First-principles data

With hybrid DFT (HSE06), we obtain for a Ge DB backed by three Ge atoms near the Ge(001)/Al2O3 interface (0.7 Å into the Ge from interface 1, the upper (001) face of Ge against Al2O3, total charge +1, reaction: Ge-H → bare Ge + H in a nearby bond) (remark: one path at one site in one model; the bonds that change differ from those named; an end point may not be fully relaxed; not checked against measurements) an energy of the final state relative to the neutral passivated site alone and a hole at the valence edge of Ge of 0.73 eV.